| compound | system | method | shortest Mn-Mn distance in the cluster [Å] | nearest-neighbor distance to a surface C atom [Å] | Bader net charge on the supported cluster (positive = electron-deficient) [e] | net spin magnetisation of the cluster by Hirshfeld partitioning [μB] | energy to detach the cluster from the support with its shape held frozen (positive if bound) [eV] |
|---|---|---|---|---|---|---|---|
| 6-atom Mn cluster on the bare TaC(100) surface | energetically best mounded or standing shape | r²SCAN+rVV10 | 2.59 | 1.97 | 1.46 | 0.1 | 11.40 |